{"compound": "PbCd5S2Se4", "space_group": "Cm, No. 8", "method": "DFT (LDA)", "calculated band gap [eV]": 0.6}